Relaxed structures from a DFT study of Mn substituting for Ni at the coincidence interface of NiAl(110) with Ru(0001)

They can include metastable forms and reference structures, such as a clean host or a free molecule. Learned potentials proposed many of the starting structures, and made any amorphous part.

A periodic cell (Al56MnNi55Ru60, net moment 3.8 μB), relaxed in r2SCAN with the first 31 atoms held:
172
Lattice="0 8.0993 0 -11.4542 -4.0497 0 -1.27 0 22.9982" pbc="T T T"
Ru -9.828 -2.694 18.972
Ru -12.131 -1.323 18.952
Ru -7.493 -1.332 18.971
Ru -9.79 0.001 18.965
Ru -5.289 0.001 19.039
Ru -12.131 1.324 18.952
Ru -7.493 1.334 18.971
Ru -2.93 1.272 18.964
Ru -9.828 2.695 18.972
Ru -5.188 2.766 18.962
Ru -12.036 4.05 19.011
Ru -7.566 4.05 18.987
Ru -5.188 5.334 18.962
Ru -2.93 6.829 18.964
Ru -2.924 4.05 19.089
Al -11.429 -2.161 21.174
Al -8.602 -2.043 21.175
Ni -7.287 0.001 21.225
Ni -4.118 0.001 21.246
Ni -1.669 0.001 21.24
Al -5.777 1.871 21.181
Al -8.602 2.044 21.175
Al -11.429 2.162 21.174
Al -2.874 2.252 21.186
Ni -9.928 4.05 21.223
Ni -4.55 4.05 21.21
Ni -1.196 4.05 21.193
Al -2.874 5.849 21.186
Al -5.777 6.229 21.181
Ni -10.062 0.001 21.402
Ni -7.091 4.05 21.38
Ni -8.763 -2.045 0.233
Ni -5.884 -2.004 0.235
Al -4.44 0.001 0.216
Ni -8.761 2.049 0.233
Ni -5.884 2.008 0.235
Ni -3.026 2.036 0.204
Ni -0.169 2.038 0.204
Al -10.215 4.05 0.199
Al -1.597 4.05 0.216
Ni -3.024 6.067 0.206
Ni -0.171 6.066 0.203
Al -10.201 0.003 0.3
Al -7.322 0.001 0.277
Al -1.603 0.003 0.301
Al -7.312 4.052 0.26
Al -4.446 4.052 0.311
Ni -8.756 4.052 2.246
Al -10.185 -2.027 2.263
Al -7.314 -2.024 2.271
Ni -8.747 0.002 2.285
Ni -5.871 0.002 2.261
Ni -3.03 0.002 2.281
Ni -0.153 0.002 2.27
Al -10.185 2.031 2.263
Al -7.314 2.028 2.271
Al -4.449 2.024 2.269
Al -1.592 2.028 2.26
Ni -5.885 4.052 2.29
Ni -3.009 4.051 2.278
Ni -0.172 4.052 2.276
Al -4.448 6.08 2.269
Al -1.592 6.076 2.26
Ni -11.607 -2.026 4.289
Ni -8.737 -2.018 4.294
Al -10.177 0.001 4.291
Al -7.297 0.001 4.297
Al -4.453 0.001 4.302
Al -1.584 0.001 4.29
Ni -11.606 2.027 4.289
Ni -8.737 2.02 4.293
Ni -5.877 2.03 4.304
Ni -3.018 2.024 4.298
Al -10.166 4.051 4.284
Al -7.318 4.051 4.295
Al -4.442 4.051 4.298
Al -1.585 4.051 4.29
Ni -5.877 6.072 4.303
Ni -3.018 6.078 4.299
Al -10.171 -2.028 6.315
Al -7.297 -2.023 6.335
Ni -11.613 0 6.298
Ni -8.729 0 6.301
Ni -5.867 0 6.347
Ni -3.013 0 6.313
Al -10.171 2.028 6.315
Al -7.297 2.023 6.335
Al -4.44 2.02 6.34
Al -1.575 2.026 6.322
Ni -11.589 4.049 6.295
Ni -8.744 4.05 6.322
Ni -5.87 4.049 6.31
Ni -2.994 4.049 6.307
Al -4.44 6.079 6.339
Al -1.575 6.073 6.322
Al -10.185 -0.001 8.262
Al -7.328 -0.001 8.341
Al -1.548 -0.001 8.272
Al -7.302 4.05 8.305
Al -4.412 4.048 8.279
Ni -11.596 -2.021 8.376
Ni -8.749 -2.043 8.356
Al -4.396 0 8.373
Ni -11.594 2.019 8.377
Ni -8.75 2.042 8.355
Ni -5.855 2.009 8.426
Ni -2.98 2.036 8.384
Al -10.174 4.05 8.358
Al -1.562 4.05 8.363
Ni -5.853 6.089 8.425
Ni -2.983 6.062 8.383
Ni -8.903 0 10.239
Ni -2.68 0.001 10.348
Ni -11.729 4.051 10.338
Al -10.132 -2.203 10.407
Al -7.365 -1.887 10.424
Ni -11.368 0.002 10.368
Ni -5.951 0 10.353
Al -4.36 1.783 10.433
Al -7.367 1.886 10.425
Al -10.131 2.205 10.407
Al -1.549 2.254 10.408
Mn -5.795 4.047 10.442
Ni -8.57 4.05 10.363
Ni -3.219 4.05 10.376
Al -1.552 5.848 10.407
Al -4.36 6.316 10.434
Ru -1.412 4.054 12.531
Ru -5.953 -1.375 12.608
Ru -10.584 -1.273 12.63
Ru -8.194 0.004 12.595
Ru -3.736 0.005 12.594
Ru -10.584 1.281 12.631
Ru -1.389 1.279 12.633
Ru -5.953 1.383 12.608
Ru -8.274 2.746 12.629
Ru -3.671 2.733 12.631
Ru -10.503 4.053 12.551
Ru -8.276 5.361 12.629
Ru -3.672 5.373 12.634
Ru -1.388 6.827 12.63
Ru -5.977 4.056 12.789
Ru -9.811 -2.688 14.732
Ru -12.104 -1.348 14.713
Ru -7.508 -1.346 14.734
Ru -9.773 0.003 14.714
Ru -5.239 0.004 14.74
Ru -2.932 1.344 14.719
Ru -12.103 1.354 14.713
Ru -7.507 1.353 14.736
Ru -9.812 2.694 14.732
Ru -2.932 6.761 14.716
Ru -5.207 2.698 14.775
Ru -12.068 4.052 14.766
Ru -7.534 4.054 14.773
Ru -2.929 4.051 14.774
Ru -5.207 5.409 14.778
Ru -3.709 0.002 16.833
Ru -10.54 4.05 16.841
Ru -1.396 4.052 16.815
Ru -10.563 -1.337 16.87
Ru -5.971 -1.347 16.868
Ru -8.26 0 16.875
Ru -10.563 1.338 16.871
Ru -5.969 1.35 16.868
Ru -1.388 1.343 16.877
Ru -8.275 2.694 16.87
Ru -3.664 2.697 16.885
Ru -5.998 4.05 16.896
Ru -8.275 5.407 16.872
Ru -3.663 5.405 16.885
Ru -1.389 6.758 16.875

A periodic cell (Al56MnNi55Ru60, net moment 3.8 μB), relaxed in r2SCAN with the first 31 atoms held:
172
Lattice="0 8.0993 0 -11.4542 -4.0497 0 -1.27 0 22.9982" pbc="T T T"
Ru -9.828 -2.694 18.972
Ru -12.131 -1.323 18.952
Ru -7.493 -1.332 18.971
Ru -9.79 0.001 18.965
Ru -5.289 0.001 19.039
Ru -12.131 1.324 18.952
Ru -7.493 1.334 18.971
Ru -2.93 1.272 18.964
Ru -9.828 2.695 18.972
Ru -5.188 2.766 18.962
Ru -12.036 4.05 19.011
Ru -7.566 4.05 18.987
Ru -5.188 5.334 18.962
Ru -2.93 6.829 18.964
Ru -2.924 4.05 19.089
Al -11.429 -2.161 21.174
Al -8.602 -2.043 21.175
Ni -7.287 0.001 21.225
Ni -4.118 0.001 21.246
Ni -1.669 0.001 21.24
Al -5.777 1.871 21.181
Al -8.602 2.044 21.175
Al -11.429 2.162 21.174
Al -2.874 2.252 21.186
Ni -9.928 4.05 21.223
Ni -4.55 4.05 21.21
Ni -1.196 4.05 21.193
Al -2.874 5.849 21.186
Al -5.777 6.229 21.181
Ni -10.062 0.001 21.402
Ni -7.091 4.05 21.38
Ni -8.772 -2.047 0.23
Ni -5.891 -2.006 0.234
Al -4.447 0 0.214
Ni -8.772 2.048 0.235
Ni -5.893 2.007 0.234
Ni -3.032 2.035 0.202
Ni -0.178 2.036 0.201
Al -10.224 4.049 0.199
Al -1.604 4.05 0.217
Ni -3.029 6.066 0.208
Ni -0.179 6.064 0.204
Al -10.21 0.002 0.3
Al -7.331 0 0.276
Al -1.609 0 0.301
Al -7.321 4.05 0.258
Al -4.451 4.05 0.31
Ni -8.776 4.049 2.244
Al -10.201 -2.03 2.259
Al -7.329 -2.026 2.264
Ni -8.767 -0.001 2.285
Ni -5.886 -0.001 2.255
Ni -3.042 0 2.277
Ni -0.169 0.002 2.27
Al -10.205 2.028 2.268
Al -7.333 2.024 2.268
Al -4.464 2.021 2.262
Al -1.607 2.025 2.257
Ni -5.899 4.049 2.281
Ni -3.019 4.049 2.28
Ni -0.188 4.047 2.279
Al -4.46 6.077 2.266
Al -1.603 6.073 2.266
Ni -11.629 -2.03 4.28
Ni -8.753 -2.022 4.28
Al -10.203 -0.001 4.297
Al -7.316 -0.002 4.292
Al -4.478 -0.004 4.295
Al -1.604 -0.006 4.294
Ni -11.629 2.022 4.314
Ni -8.762 2.016 4.294
Ni -5.9 2.029 4.293
Ni -3.047 2.019 4.286
Al -10.193 4.045 4.288
Al -7.341 4.046 4.286
Al -4.463 4.047 4.293
Al -1.605 4.048 4.3
Ni -5.898 6.065 4.293
Ni -3.038 6.073 4.301
Al -10.166 -2.028 6.281
Al -7.331 -2.025 6.323
Ni -11.643 -0.034 6.346
Ni -8.744 0.005 6.297
Ni -5.897 -0.005 6.349
Ni -3.059 -0.017 6.303
Al -10.198 2.027 6.325
Al -7.327 2.02 6.321
Al -4.468 2.014 6.33
Al -1.637 2.015 6.285
Ni -8.765 4.041 6.313
Ni -5.9 4.044 6.297
Ni -3.037 4.046 6.319
Ni -11.615 4.07 6.337
Al -4.472 6.071 6.327
Al -1.605 6.062 6.33
Al -1.639 -0.072 8.278
Al -10.163 0.06 8.277
Al -4.474 4.035 8.303
Al -7.332 4.056 8.298
Mn -11.629 -2.029 8.425
Ni -8.804 -2.04 8.375
Al -7.346 -0.009 8.361
Al -4.448 0.004 8.389
Ni -11.629 2.017 8.395
Ni -8.741 2.043 8.376
Ni -5.895 1.997 8.362
Ni -2.995 2.033 8.389
Al -10.164 4.002 8.383
Al -1.643 4.091 8.394
Ni -3.065 6.048 8.393
Ni -5.904 6.096 8.363
Ni -5.91 4.043 10.186
Ni -8.888 -0.016 10.272
Ni -2.848 0.019 10.325
Ni -11.836 4.099 10.339
Al -7.302 -1.968 10.425
Ni -11.387 -0.038 10.359
Ni -5.94 -0.001 10.373
Al -7.315 1.941 10.434
Al -4.514 1.937 10.425
Al -10.168 2.207 10.416
Ni -8.561 4.021 10.391
Ni -3.293 4.082 10.413
Al -1.619 5.869 10.419
Al -4.505 6.185 10.437
Al -10.095 -2.248 10.488
Al -1.692 2.286 10.49
Ru -10.496 4.046 12.535
Ru -1.405 4.063 12.527
Ru -5.948 -1.346 12.632
Ru -8.181 0.007 12.609
Ru -3.724 0.005 12.618
Ru -10.566 1.278 12.637
Ru -5.946 1.356 12.632
Ru -8.274 2.732 12.641
Ru -3.63 2.716 12.64
Ru -5.952 4.059 12.635
Ru -8.275 5.372 12.634
Ru -1.365 6.823 12.64
Ru -10.573 -1.264 12.655
Ru -1.362 1.285 12.664
Ru -3.635 5.397 12.652
Ru -9.801 -2.692 14.737
Ru -12.093 -1.346 14.726
Ru -7.502 -1.349 14.742
Ru -9.764 0.005 14.728
Ru -2.921 1.345 14.726
Ru -12.091 1.356 14.721
Ru -7.499 1.356 14.746
Ru -9.802 2.697 14.739
Ru -5.203 2.715 14.731
Ru -7.5 4.053 14.72
Ru -5.205 5.394 14.735
Ru -2.92 6.763 14.724
Ru -5.23 0.005 14.756
Ru -12.061 4.05 14.786
Ru -2.924 4.053 14.776
Ru -3.706 0.002 16.839
Ru -10.534 4.051 16.846
Ru -1.392 4.053 16.818
Ru -5.964 -1.356 16.863
Ru -10.557 -1.338 16.875
Ru -8.254 0 16.878
Ru -10.557 1.34 16.876
Ru -1.386 1.344 16.885
Ru -5.961 1.359 16.864
Ru -8.266 2.703 16.865
Ru -3.669 2.699 16.879
Ru -5.991 4.05 16.886
Ru -8.265 5.398 16.867
Ru -3.668 5.404 16.879
Ru -1.386 6.757 16.883

A slab (Al56MnNi55Ru60, net moment 4.1 μB), relaxed in r2SCAN with the first 31 atoms held:
172
Lattice="0 8.0993 0 -11.4542 -4.0497 0 0 0 33.82" pbc="T T F"
Ru -9.828 -2.691 12.832
Ru -7.493 -1.33 12.831
Ru -9.79 0.003 12.825
Ru -7.493 1.337 12.831
Ru -2.93 1.274 12.824
Ru -9.828 2.698 12.832
Ru -0.677 2.729 12.812
Ru -5.188 2.769 12.822
Ru -7.566 4.053 12.847
Ru -5.188 5.337 12.822
Ru -0.677 5.376 12.812
Ru -2.93 6.832 12.824
Ru -5.289 0.003 12.898
Ru -0.582 0.003 12.871
Ru -2.924 4.053 12.949
Al -11.429 -2.158 15.034
Al -8.602 -2.04 15.035
Al -5.777 -1.868 15.041
Al -5.777 1.874 15.041
Al -8.602 2.047 15.035
Al -11.429 2.165 15.034
Al -2.874 2.255 15.046
Al -2.874 5.851 15.046
Ni -7.287 0.003 15.085
Ni -4.118 0.003 15.106
Ni -1.669 0.003 15.1
Ni -9.928 4.053 15.083
Ni -4.55 4.053 15.07
Ni -1.196 4.053 15.053
Ni -7.091 4.053 15.24
Ni -10.062 0.003 15.262
Ru -8.252 -2.699 6.513
Ru -5.961 -1.351 6.513
Ru -10.545 -1.343 6.512
Ru -8.248 0.006 6.511
Ru -3.679 0.006 6.515
Ru -10.545 1.349 6.512
Ru -5.961 1.357 6.514
Ru -1.383 1.355 6.516
Ru -8.252 2.706 6.512
Ru -3.672 2.697 6.515
Ru -10.537 4.055 6.505
Ru -5.963 4.056 6.519
Ru -1.384 4.055 6.509
Ru -3.673 5.409 6.515
Ru -1.383 6.751 6.515
Ru -9.795 -2.693 8.586
Ru -7.506 -1.347 8.592
Ru -9.792 0.003 8.574
Ru -5.219 0.003 8.579
Ru -0.631 0.003 8.587
Ru -7.506 1.354 8.593
Ru -2.922 1.353 8.585
Ru -9.795 2.699 8.586
Ru -5.214 2.706 8.591
Ru -0.631 2.7 8.581
Ru -7.505 4.052 8.574
Ru -2.928 4.053 8.588
Ru -5.214 5.4 8.594
Ru -0.631 5.406 8.581
Ru -2.923 6.752 8.584
Ru -8.268 -2.701 10.733
Ru -10.56 -1.337 10.742
Ru -5.967 -1.349 10.73
Ru -8.263 0.003 10.733
Ru -3.708 0.003 10.7
Ru -10.56 1.343 10.741
Ru -1.39 1.345 10.745
Ru -5.967 1.355 10.729
Ru -8.268 2.707 10.734
Ru -3.672 2.702 10.743
Ru -10.546 4.053 10.699
Ru -5.995 4.053 10.741
Ru -1.402 4.053 10.681
Ru -3.672 5.404 10.742
Ru -1.39 6.76 10.746
Ni -10.042 -2.045 17.095
Ni -7.159 -2.002 17.095
Al -8.599 0.003 17.136
Al -5.715 0.003 17.076
Al -0.04 0.003 17.058
Ni -7.159 2.008 17.096
Ni -4.301 2.038 17.065
Ni -1.45 2.039 17.063
Ni -10.041 2.052 17.094
Al -8.591 4.053 17.119
Al -2.874 4.053 17.074
Ni -4.3 6.067 17.065
Ni -1.45 6.067 17.063
Al -2.881 0.003 17.161
Al -5.722 4.053 17.17
Al -0.025 4.053 17.157
Al -8.6 -2.022 19.128
Al -5.728 -2.019 19.129
Ni -10.037 0.003 19.141
Ni -7.153 0.003 19.119
Ni -4.311 0.003 19.144
Ni -1.442 0.003 19.131
Al -8.6 2.028 19.128
Al -5.728 2.025 19.129
Al -2.876 2.028 19.124
Al -0.02 2.024 19.123
Ni -10.045 4.053 19.104
Ni -7.167 4.053 19.141
Ni -4.289 4.053 19.135
Ni -1.46 4.053 19.132
Al -2.876 6.077 19.124
Al -0.02 6.082 19.123
Ni -10.035 -2.019 21.149
Al -0.013 0.003 21.149
Ni -10.035 2.025 21.149
Al -8.609 4.053 21.148
Ni -7.165 -2.025 21.156
Al -8.592 0.003 21.151
Al -5.737 0.003 21.166
Al -2.875 0.003 21.163
Ni -7.165 2.032 21.156
Ni -4.304 2.028 21.166
Ni -1.447 2.026 21.158
Al -5.732 4.053 21.155
Al -2.875 4.052 21.16
Al -0.015 4.052 21.153
Ni -4.304 6.077 21.167
Ni -1.447 6.078 21.157
Al -8.602 -2.021 23.166
Al -5.735 -2.022 23.186
Ni -10.023 0.003 23.183
Ni -7.168 0.003 23.201
Ni -4.307 0.003 23.208
Ni -1.443 0.003 23.2
Al -8.602 2.027 23.166
Al -5.735 2.027 23.186
Al -2.877 2.027 23.188
Al -0.011 2.027 23.168
Ni -10.044 4.053 23.179
Ni -7.167 4.053 23.177
Ni -4.305 4.053 23.192
Ni -1.447 4.052 23.18
Al -2.877 6.078 23.188
Al -0.011 6.078 23.167
Ni -10.033 -2.021 25.177
Ni -7.182 -2.018 25.181
Al -11.449 0.003 25.174
Al -8.593 0.003 25.228
Al -5.731 0.003 25.232
Al -2.881 0.003 25.23
Al -0.019 0.003 25.228
Ni -10.033 2.027 25.178
Ni -7.183 2.023 25.18
Ni -4.306 2.026 25.217
Ni -1.43 2.023 25.183
Al -8.617 4.052 25.172
Al -5.752 4.053 25.209
Al -2.861 4.052 25.212
Ni -4.306 6.079 25.219
Ni -1.429 6.083 25.181
Ni -10.048 0.003 27.119
Ni -10.016 4.052 27.117
Ni -7.277 4.053 27.098
Ni -4.309 4.052 27.12
Ni -1.332 4.052 27.1
Ni -7.112 0.003 27.162
Ni -1.503 0.003 27.162
Al -11.446 -2.047 27.312
Al -8.62 -1.999 27.312
Al -8.619 2.004 27.312
Al -11.447 2.052 27.312
Al -5.818 2.135 27.303
Al -2.796 2.137 27.305
Al -5.818 5.97 27.304
Al -2.795 5.968 27.303
Mn -4.304 0.003 27.553

A slab (Al56MnNi55Ru60, net moment 4.1 μB), relaxed in r2SCAN with the first 31 atoms held:
172
Lattice="0 8.0993 0 -11.4542 -4.0497 0 0 0 33.82" pbc="T T F"
Ru -9.828 -2.691 12.832
Ru -7.493 -1.33 12.831
Ru -9.79 0.003 12.825
Ru -7.493 1.337 12.831
Ru -2.93 1.274 12.824
Ru -9.828 2.698 12.832
Ru -0.677 2.729 12.812
Ru -5.188 2.769 12.822
Ru -7.566 4.053 12.847
Ru -5.188 5.337 12.822
Ru -0.677 5.376 12.812
Ru -2.93 6.832 12.824
Ru -5.289 0.003 12.898
Ru -0.582 0.003 12.871
Ru -2.924 4.053 12.949
Al -11.429 -2.158 15.034
Al -8.602 -2.04 15.035
Al -5.777 -1.868 15.041
Al -5.777 1.874 15.041
Al -8.602 2.047 15.035
Al -11.429 2.165 15.034
Al -2.874 2.255 15.046
Al -2.874 5.851 15.046
Ni -7.287 0.003 15.085
Ni -4.118 0.003 15.106
Ni -1.669 0.003 15.1
Ni -9.928 4.053 15.083
Ni -4.55 4.053 15.07
Ni -1.196 4.053 15.053
Ni -7.091 4.053 15.24
Ni -10.062 0.003 15.262
Ru -8.252 -2.699 6.513
Ru -5.961 -1.35 6.514
Ru -10.545 -1.343 6.513
Ru -8.248 0.006 6.511
Ru -3.679 0.006 6.516
Ru -10.545 1.35 6.513
Ru -5.961 1.357 6.515
Ru -1.383 1.356 6.516
Ru -8.252 2.706 6.512
Ru -3.672 2.697 6.515
Ru -10.537 4.055 6.505
Ru -5.963 4.056 6.519
Ru -1.384 4.055 6.509
Ru -3.673 5.41 6.515
Ru -1.383 6.751 6.516
Ru -9.795 -2.693 8.586
Ru -7.506 -1.347 8.592
Ru -9.793 0.003 8.575
Ru -5.219 0.003 8.58
Ru -0.631 0.003 8.587
Ru -7.506 1.354 8.593
Ru -2.922 1.354 8.586
Ru -9.796 2.699 8.586
Ru -5.214 2.706 8.592
Ru -0.631 2.7 8.581
Ru -7.505 4.052 8.574
Ru -2.928 4.053 8.588
Ru -5.214 5.4 8.594
Ru -0.631 5.406 8.581
Ru -2.923 6.752 8.584
Ru -8.268 -2.701 10.733
Ru -10.56 -1.337 10.742
Ru -5.967 -1.349 10.73
Ru -8.264 0.003 10.732
Ru -3.708 0.003 10.7
Ru -10.56 1.343 10.742
Ru -1.39 1.346 10.745
Ru -5.967 1.355 10.729
Ru -8.268 2.707 10.734
Ru -3.672 2.702 10.743
Ru -10.546 4.053 10.7
Ru -5.995 4.053 10.741
Ru -1.402 4.053 10.681
Ru -3.672 5.404 10.742
Ru -1.39 6.76 10.746
Ni -10.041 -2.046 17.097
Ni -7.162 -2.002 17.098
Al -8.602 0.002 17.137
Al -5.717 0.003 17.073
Al -0.037 0.003 17.059
Ni -7.161 2.008 17.093
Ni -4.3 2.037 17.065
Ni -1.447 2.038 17.066
Ni -10.041 2.051 17.092
Al -8.591 4.054 17.12
Al -2.872 4.052 17.075
Ni -4.3 6.068 17.065
Ni -1.448 6.068 17.06
Al -2.878 0.004 17.159
Al -5.723 4.053 17.171
Al -0.024 4.052 17.159
Al -8.604 -2.022 19.135
Al -5.731 -2.019 19.129
Ni -10.038 0.005 19.146
Ni -7.158 0.003 19.116
Ni -4.312 0.003 19.132
Ni -1.435 0.004 19.128
Al -8.601 2.028 19.128
Al -5.728 2.026 19.123
Al -2.872 2.029 19.123
Al -0.015 2.025 19.13
Ni -10.044 4.051 19.108
Ni -7.172 4.053 19.146
Ni -4.288 4.053 19.136
Ni -1.454 4.053 19.137
Al -2.875 6.077 19.117
Al -0.018 6.082 19.122
Ni -10.035 2.025 21.146
Ni -7.159 2.031 21.144
Ni -1.453 6.08 21.145
Ni -10.034 -2.018 21.173
Ni -7.168 -2.025 21.16
Al -8.598 0.002 21.159
Al -5.737 0.002 21.154
Al -2.876 0.004 21.151
Al -0.006 0.005 21.157
Ni -4.304 2.027 21.156
Ni -1.444 2.027 21.162
Al -8.61 4.054 21.158
Al -5.732 4.054 21.156
Al -2.875 4.052 21.161
Al -0.013 4.051 21.163
Ni -4.302 6.079 21.158
Al -8.575 2.028 23.143
Al -0.037 6.078 23.145
Al -8.597 -2.021 23.179
Al -5.728 -2.022 23.177
Ni -10.033 0.027 23.233
Ni -7.156 -0.002 23.186
Ni -4.306 0.003 23.191
Ni -1.454 0.008 23.184
Al -5.737 2.028 23.181
Al -2.883 2.027 23.178
Al -0.015 2.028 23.181
Ni -10.032 4.029 23.229
Ni -1.456 4.048 23.19
Ni -7.158 4.058 23.186
Ni -4.305 4.053 23.195
Al -2.874 6.078 23.183
Ni -10.033 -2.021 25.193
Ni -7.116 -2.022 25.202
Al -8.547 -0.065 25.216
Al -5.73 0.014 25.22
Al -2.882 -0.007 25.218
Al -0.064 0.071 25.217
Ni -7.206 2.029 25.197
Ni -4.314 2.029 25.202
Ni -1.495 2.028 25.204
Al -5.73 4.043 25.22
Al -0.064 3.984 25.217
Al -8.548 4.122 25.216
Al -2.882 4.063 25.224
Ni -4.298 6.078 25.203
Ni -1.406 6.078 25.198
Mn -10.032 2.028 25.318
Ni -7.156 -0.003 27.149
Ni -4.304 0.004 27.14
Ni -1.459 0.01 27.149
Ni -10.034 0.053 27.11
Ni -10.031 4.004 27.108
Ni -4.308 4.053 27.142
Ni -1.455 4.046 27.152
Ni -7.154 4.06 27.15
Al -8.603 -2.021 27.318
Al -5.735 -2.02 27.33
Al -5.732 2.028 27.325
Al -2.878 2.029 27.331
Al -0.008 2.027 27.319
Al -2.88 6.077 27.325
Al -8.518 2.029 27.472
Al -0.094 6.079 27.471

A slab (Al56MnNi55Ru60, net moment 3.9 μB), relaxed in r2SCAN with the first 31 atoms held:
172
Lattice="0 8.0993 0 -11.4542 -4.0497 0 0 0 33.82" pbc="T T F"
Ru -9.828 -2.691 12.832
Ru -7.493 -1.33 12.831
Ru -9.79 0.003 12.825
Ru -7.493 1.337 12.831
Ru -2.93 1.274 12.824
Ru -9.828 2.698 12.832
Ru -0.677 2.729 12.812
Ru -5.188 2.769 12.822
Ru -7.566 4.053 12.847
Ru -5.188 5.337 12.822
Ru -0.677 5.376 12.812
Ru -2.93 6.832 12.824
Ru -5.289 0.003 12.898
Ru -0.582 0.003 12.871
Ru -2.924 4.053 12.949
Al -11.429 -2.158 15.034
Al -8.602 -2.04 15.035
Al -5.777 -1.868 15.041
Al -5.777 1.874 15.041
Al -8.602 2.047 15.035
Al -11.429 2.165 15.034
Al -2.874 2.255 15.046
Al -2.874 5.851 15.046
Ni -7.287 0.003 15.085
Ni -4.118 0.003 15.106
Ni -1.669 0.003 15.1
Ni -9.928 4.053 15.083
Ni -4.55 4.053 15.07
Ni -1.196 4.053 15.053
Ni -7.091 4.053 15.24
Ni -10.062 0.003 15.262
Mn -2.926 4.054 4.508
Ru -8.246 -2.7 6.508
Ru -5.958 -1.35 6.517
Ru -10.543 -1.343 6.512
Ru -8.252 0.006 6.509
Ru -3.677 0.005 6.521
Ru -10.542 1.349 6.512
Ru -5.959 1.356 6.518
Ru -1.38 1.351 6.508
Ru -8.247 2.705 6.507
Ru -3.696 2.658 6.494
Ru -10.533 4.055 6.501
Ru -5.965 4.056 6.512
Ru -1.329 4.054 6.49
Ru -3.696 5.448 6.495
Ru -1.381 6.755 6.507
Ru -9.791 -2.695 8.582
Ru -7.508 -1.346 8.59
Ru -9.791 0.004 8.576
Ru -5.219 0.003 8.584
Ru -0.627 0.003 8.577
Ru -2.917 1.35 8.597
Ru -7.508 1.353 8.591
Ru -9.792 2.702 8.582
Ru -5.218 2.708 8.603
Ru -0.629 2.692 8.588
Ru -7.506 4.053 8.568
Ru -2.926 4.053 8.579
Ru -5.219 5.399 8.605
Ru -0.63 5.415 8.588
Ru -2.917 6.757 8.596
Ru -8.267 -2.701 10.733
Ru -10.558 -1.338 10.739
Ru -5.969 -1.347 10.729
Ru -8.263 0.003 10.732
Ru -3.71 0.003 10.699
Ru -10.559 1.344 10.74
Ru -1.388 1.345 10.749
Ru -5.968 1.354 10.728
Ru -8.267 2.707 10.734
Ru -3.672 2.702 10.737
Ru -10.546 4.052 10.7
Ru -5.995 4.053 10.744
Ru -1.4 4.053 10.675
Ru -3.672 5.403 10.736
Ru -1.388 6.76 10.749
Ni -10.042 -2.046 17.095
Ni -7.158 -2.002 17.095
Al -8.598 0.002 17.137
Al -5.714 0.003 17.077
Al -0.041 0.003 17.059
Ni -7.158 2.008 17.095
Ni -4.301 2.038 17.063
Ni -1.451 2.038 17.062
Ni -10.041 2.052 17.094
Al -8.59 4.053 17.118
Al -2.875 4.053 17.073
Ni -4.3 6.067 17.063
Ni -1.451 6.067 17.063
Al -2.882 0.003 17.162
Al -5.722 4.052 17.169
Al -0.026 4.053 17.157
Al -8.599 -2.022 19.128
Al -5.727 -2.018 19.128
Ni -10.036 0.003 19.139
Ni -7.151 0.003 19.121
Ni -4.311 0.003 19.149
Ni -1.445 0.003 19.134
Al -8.599 2.028 19.128
Al -5.727 2.024 19.129
Al -2.877 2.028 19.123
Al -0.021 2.024 19.122
Ni -10.046 4.053 19.102
Ni -7.165 4.053 19.14
Ni -4.289 4.052 19.132
Ni -1.462 4.053 19.13
Al -2.878 6.078 19.123
Al -0.021 6.082 19.122
Ni -10.035 -2.019 21.146
Ni -10.036 2.024 21.147
Al -8.606 4.052 21.142
Al -0.018 4.052 21.148
Ni -7.164 -2.022 21.152
Al -8.591 0.003 21.155
Al -5.731 0.003 21.175
Al -2.883 0.003 21.172
Al -0.015 0.003 21.154
Ni -7.164 2.028 21.154
Ni -4.304 2.032 21.166
Ni -1.449 2.023 21.154
Al -5.735 4.053 21.153
Al -2.873 4.052 21.158
Ni -4.304 6.073 21.168
Ni -1.448 6.081 21.154
Al -8.601 -2.019 23.16
Al -5.738 -2.021 23.181
Ni -10.042 0.003 23.179
Ni -7.15 0.003 23.211
Ni -1.461 0.003 23.21
Al -8.601 2.024 23.161
Al -5.738 2.026 23.181
Al -2.874 2.026 23.183
Al -0.012 2.024 23.162
Ni -10.025 4.052 23.175
Ni -7.171 4.052 23.177
Ni -4.305 4.052 23.187
Ni -1.444 4.052 23.181
Al -2.874 6.079 23.183
Al -0.012 6.081 23.162
Ni -4.307 0.003 23.256
Al -11.445 -4.047 25.181
Ni -10.033 -2.021 25.175
Ni -7.181 -2.005 25.171
Al -8.621 0.003 25.181
Ni -10.033 2.027 25.177
Ni -7.181 2.01 25.172
Ni -4.307 2.049 25.186
Ni -1.432 2.009 25.174
Al -8.596 4.053 25.189
Al -5.752 4.053 25.205
Al -2.861 4.052 25.209
Al -0.017 4.052 25.191
Ni -4.307 6.055 25.187
Ni -1.431 6.095 25.173
Al -5.703 0.003 25.316
Al -2.91 0.003 25.314
Ni -10.045 0.002 27.11
Ni -7.271 0.003 27.105
Ni -1.342 0.002 27.105
Ni -10.021 4.053 27.108
Ni -7.218 4.053 27.114
Ni -4.308 4.052 27.136
Ni -1.392 4.052 27.115
Al -5.782 -2.036 27.25
Al -5.781 2.041 27.248
Al -2.832 2.042 27.25
Al -2.832 6.063 27.248
Al -11.449 -2.022 27.319
Al -8.618 -2.023 27.319
Al -11.449 2.027 27.318
Al -8.618 2.028 27.318
